DFT results

* gas-phase reaction Ga(NEt2)3 + NH3 → Ga(NH2)(NEt2)2 + HNEt2: ωB97M-V//PBE0-D3(BJ) (remark: not checked against measurements; the saddle lies below the separated products; the reactants first form a complex; the barrier from the reactants' complex may be much higher) Δ‡H (one step, 298 K, from separated reactants) -5.4 kJ mol⁻¹, Gibbs free energy of activation at 298 K and 1 bar (one step, relative to separated reactants) 46 kJ mol⁻¹, Gibbs free energy of activation at 500 K and 1 bar (one step, relative to separated reactants) 79 kJ mol⁻¹, Gibbs free energy of activation at 700 K and 1 bar (one step, relative to separated reactants) 112 kJ mol⁻¹
* gas-phase reaction SnCl3(SMe) → SnCl3 + SMe: a collision-limit estimate on r²SCAN-D4//PBE0-D3(BJ) (remark: not checked against measurements) maximum possible log10 k∞ at 200 °C, k∞ in s⁻¹ -9.1, maximum possible log10 k∞ at 300 °C, k∞ in s⁻¹ -4.3, maximum possible log10 k∞ at 400 °C, k∞ in s⁻¹ -0.9
* gas-phase dissociative electron attachment e⁻ + GeCl(NMe2) → Ge(NMe2)⁻ + Cl: PBE0-D3(BJ)//ωB97X-D3(BJ) (remark: not checked against measurements; a ground state's spin is unsure) Eth (thermochemical, 0 K) 3.80 eV
* interstitial H near the interface of SiO2 on Si(001) under 1.5% biaxial compression, 5.7 Å into the amorphous SiO2 from interface 1, bonded to 1 O at charge +1, bonded to 1 Si at charge -1: TASK (remark: one site in one model; the same calculation in HSE06 missed its lab check) defect effective U parameter centered on charge state 0 -1.26 eV
* Si–C bond cleavage in Si(NH2)3-CH2SiH3 (a cluster model of SiCN) by OH⁻ in aqueous solution, 1 M etchant, 3 more waters treated explicitly, associative channel: PBE0-D3(BJ)/SMD//B3LYP-D4 (remark: this method missed its lab check; the change with temperature is unreliable) log10 of the reaction rate per bond in 1/s from the Eyring equation at 80 °C with 1 M etchant -4.2
* gas-phase dissociative ionization e⁻ + Si(nBu)F2 → Si(nBu)F⁺ + F + 2 e⁻: CCSD(T)//ωB97X-D3(BJ) (remark: not checked against measurements) Eth (thermochemical, 0 K) 13.29 eV
* the aqueous reaction H2O + Ge(OH)3(NHGe(OH)3) → Ge(OH)3(NH2) + Ge(OH)4, undissociated molecules at 1 mol/L in pure water, no explicit solvent: ωB97M-V/C-PCM//B3LYP-D4 (remark: checked against only a few measurements) reaction free energy at 25 °C -23.0 kJ mol⁻¹
* protolytic elimination of HCl from SiH2Cl2 + CH3CH(CH3)OH to form SiH2ClOCH(CH3)2 in the gas phase: ωB97M-V//ωB97X-D3(BJ) (remark: this method missed its lab check on activation energies) activation enthalpy at 298 K relative to the separated reactants on the singlet surface 24.4 kJ mol⁻¹
* OH-terminated SiO2(101) (α-cristobalite, single silanols, 4.9 OH nm⁻²), etch step (*O)3ZrF + H2O(g) → (*O)2ZrF(OH)···*OH (H2O adding across the Zr-O back bond; Zr in place of the reacting Si atom), computational cell spanning 1.63 nm² in the surface plane: HSE06-D3(BJ)//r²SCAN+rVV10 with a ωB97M-V cluster correction (remark: not checked against measurements) energy of adsorption before reaction (negative = favourable) -1.06 eV, ΔE_rxn from isolated reactants to product -0.33 eV
* isolated Rh adatom on H-covered Si(110) (H bound 1:1 to the top-layer Si atoms), allowing chemical reaction with the surface: HSE06+D3(BJ)//r²SCAN+rVV10 (remark: the same calculation in r2SCAN+rVV10 missed its lab check; it reacts with the surface, and a lower structure may well be missing) binding energy relative to the free atom (positive = bound) 3.90 eV
* a CuInP2S6-type monolayer of CuInP2Se6 at the transition state of uniform reversal with its dipole opposite to the polar form's, the polar form is taken with its dipole pointing up, in an applied vertical field D/ε0, positive upward, atoms held fixed: LDA (remark: not checked against measurements) energy relative to its polar form at -2 V/nm 40.69 meV per 10-atom cell, energy relative to its polar form at -1 V/nm 47.81 meV per 10-atom cell, energy relative to its polar form at -0.4 V/nm 52.14 meV per 10-atom cell, energy relative to its polar form at 0 V/nm 55.05 meV per 10-atom cell, energy relative to its polar form at 0.4 V/nm 57.98 meV per 10-atom cell, energy relative to its polar form at 1 V/nm 62.41 meV per 10-atom cell
* wurtzite AlN alloyed with Zn and Hf at 16.7% and 16.7% of the cation sites, respectively, (0001) film, biaxial strain ε = 0%, one Al32Zn8Hf8N48 quasirandom cell, no domain walls: LDA (remark: not checked against measurements) stress-form piezoelectric constant (e33) 2.32 C/m2, stress-form piezoelectric constant (e31) -0.72 C/m2, stress-form piezoelectric constant (e15) -0.34 C/m2, e31,f -1.91 C/m2
* bare C54-TiSi2(001), C atom (bonded to 3 H and C, and to Ti of the surface) of intact adsorbed C2H6, coverage 0.64 per nm²: r²SCAN+rVV10 (remark: the thin slab distorts; the surface is metastable, as it has a lower form) shortest C–H bond length 1.09 Å, largest bond length d(C–H) 1.10 Å, r(C-C) 1.52 Å, d(C–Ti_surf) 2.74 Å, height h above the top non-H atom of the adsorbate-free slab 2.7 Å
* aqueous cleavage of the Si-O bond of Si(OSi(OH)3)2(OH)-OSi(OH)3 (a cluster model of SiO2) by HF2⁻, 1 M etchant, 3 more waters treated explicitly, associative channel: PBE0-D3(BJ)/SMD//B3LYP-D4 (remark: this method missed its lab check) G_rel of the reactant complex (RC) at 25 °C, with the infinitely separated reactants set to zero -14.4 kJ mol⁻¹, Gibbs energy of activation for TS1 measured from the separated reactants (Si-F formation and H transfer, 25 °C) 44.3 kJ mol⁻¹, free energy of the adduct intermediate relative to the isolated reactants at 25 °C 29.4 kJ mol⁻¹, ΔG(separated reactants → TS2) for Si–O bond cleavage with transfer of hydrogen at 25 °C 37.2 kJ mol⁻¹, G(product complex) − G(separated reactants) at 25 °C -3.2 kJ mol⁻¹
* pristine ruthenium (0001) substrate, C atom (bonded to 2 O and C) of intact adsorbed acetic acid, areal coverage of 0.99 per square nanometer: PBEsol ΔSCF on r²SCAN+rVV10 geometries C 1s BE (vs. EF, one-point calibration to experiment) 287.51 eV
* clean (110) surface of tungsten, reaction Hf(NMe2)4 → Hf(NMe2)3* + NMe2* (Hf(NMe2)4 = tetrakis(dimethylamido)hafnium) at a full inhibitor layer of 3-hexyne (bound by hexyne → C6H9* + ½ H2; 3.4 per nm²), less one molecule per cell,, cell footprint 1.48 nm²: r²SCAN+rVV10 Bader partial charge on the reacting W atom in the transition-state structure -0.02 e, Bader partial charge on the reacting Hf atom in the transition-state structure 2.33 e, Bader partial charge on the reacting N atom in the transition-state structure -1.18 e
* bare Mo(110), reaction MoOCl4 → MoCl4* + O* at a full inhibitor layer of acetylacetone (enol) (bound by Hacac → C5H7O2* + ½ H2; 3.3 per nm²), 1.54 nm² cell: rev-vdW-DF2//r²SCAN+rVV10 (remark: not checked against measurements; from a constrained structure, not a true saddle; the adsorbed precursor is ionized, so this holds only at about one per cell; the inhibitors move aside, over an unknown barrier) Ea from the adsorbed state 1.40 eV
* the transition state of the gas-phase ligand exchange Nb(CH3)3Cl2 + SiH2Cl2 → Nb(CH3)2Cl3 + SiH2ClCH3, singlet path: ωB97X-D3(BJ) unsigned imaginary frequency νi 215 cm^-1, q_Hirshfeld (first reactant fragment) 0.08 e
* Hf(NMe2)4 adsorbed on bare monoclinic WO3(001), adsorbed as the whole molecule, 0.92 per square nanometre: rev-vdW-DF2//r²SCAN+rVV10 (remark: not checked against measurements; the gap nearly closes, so it's sensitive to the cell and method) E_ads (negative for stable adsorption) -2.00 eV
* the gas-phase dissociation SnFI2 → SnFI + I: r²SCAN-D4//ωB97X-D3(BJ) (remark: not checked against measurements) BDE(0 K) 1.01 eV
* amorphous In-Zn oxide (In:Zn = 1:3), O atom (neighbours Zn at 1.92 Å (which has 4 O), In at 2.23 Å (6 O), In at 2.24 Å (5 O), In at 2.38 Å (6 O)), defect-free, quenched sample 2: HSE06 ΔSCF on r²SCAN geometries (remark: not checked against measurements; a learned potential made the glass) core-electron binding energy shift ΔCEBE of O 1s from the O mean in the defect-free film -0.06 eV
* gas-phase electron-impact dissociative ionization RuI2(CO)4 + e⁻ → CO⁺ + RuI2(CO)3 + 2e⁻: r²SCAN-D4//ωB97X-D3(BJ) (remark: not checked against measurements) Eth (thermochemical, 0 K) 15.23 eV
* aqueous [Zn(HO2)(OH)(H2O)3], distorted trigonal bipyramidal, singlet, ligand bound by 1 O, protonated at O; ligand, in any protonation state: peroxide: B3LYP-D4/C-PCM with no outer waters highest harmonic frequency 3836 cm^-1
* gas-phase dissociative ionization e⁻ + WO2(OMe) → WO2 + OCH3⁺ (rearranged) + 2 e⁻: PBE0-D3(BJ)//ωB97X-D3(BJ) (remark: not checked against measurements) Eth (thermochemical, 0 K) 12.17 eV